First-principles data

- BaCa2(O2)3 (C2/c, No. 15): r2SCAN+rVV10 enthalpy of formation -2.17 eV per atom
- Mg2Rh2Al (Immm, No. 71): DFT-r2SCAN enthalpy of formation -0.59 eV per atom
- Ti4Nb3Al9 (P4/mmm): DFT-r2SCAN enthalpy of formation -0.40 eV per atom
- Mo3Al8 (C2/m): DFT-r2SCAN enthalpy of formation -0.37 eV per atom
- NaSnF3 (Pnma): DFT-r2SCAN enthalpy of formation -2.60 eV per atom
- Na3NiH5 (Cmcm, No. 63): DFT-r2SCAN enthalpy of formation -0.25 eV per atom
- ThAs2 (P4/nmm): DFT-PBE enthalpy of formation -1.05 eV per atom
- NaVO2(OH)2 (Pnma, No. 62): DFT-r2SCAN enthalpy of formation -1.89 eV per atom
- Y5AgSn3 (P63/mcm, No. 193): DFT-r2SCAN enthalpy of formation -0.77 eV per atom
- SrCaHfO4 (P4122): DFT-r2SCAN enthalpy of formation -3.45 eV per atom
- ZrBe4Al8 (I4/mmm, No. 139): DFT-r2SCAN enthalpy of formation 0.00 eV per atom
- WMo2S6 (Cmcm, No. 63): r2SCAN+rVV10 enthalpy of formation -0.97 eV per atom
- La2CO2 (C2/m, No. 12): r2SCAN+rVV10 enthalpy of formation -2.59 eV per atom
- Ba2Ca9Sb6 (P-31m, No. 162): DFT-PBE enthalpy of formation -0.90 eV per atom
- niobium monosulfide (NbS) (P4/nmm, No. 129): DFT-r2SCAN enthalpy of formation -0.91 eV per atom
- VCo2Zn (Fm-3m, No. 225): DFT-r2SCAN enthalpy of formation -0.15 eV per atom